{"compound": "OsSbAs", "space_group": "Pmn2_1", "method": "r2SCAN", "distance to the next valence band [eV]": 0.00}
{"compound": "PdIn6", "space_group": "P4/mmm", "method": "r2SCAN", "plasma frequency [eV]": 7.50, "rms Fermi velocity [×10⁵ m/s]": 10.9, "resistivity times mean free path [×10⁻¹⁶ Ω m²]": 10.0, "lowest plasma frequency [eV]": 6.93, "highest plasma frequency [eV]": 7.77, "resistivity times mean free path along best axis [×10⁻¹⁶ Ω m²]": 9.51}
{"compound": "CaSn5", "space_group": "P6/mmm", "method": "r2SCAN", "field gradient Vzz (Ca) [×10²¹ V/m²]": -2.06, "field gradient's asymmetry (Ca)": 0.00, "quadrupole coupling size (Ca) [MHz]": 2.03, "highest NQR line (Ca) [MHz]": 0.436}
{"compound": "thorium selenite (Th(SeO3)2)", "space_group": "Pna2_1", "method": "r2SCAN", "field gradient Vzz (Th) [×10²¹ V/m²]": -21.9, "field gradient's asymmetry (Th)": 0.63, "quadrupole coupling size (Th) [MHz]": 1644, "highest NQR line (Th) [MHz]": 462}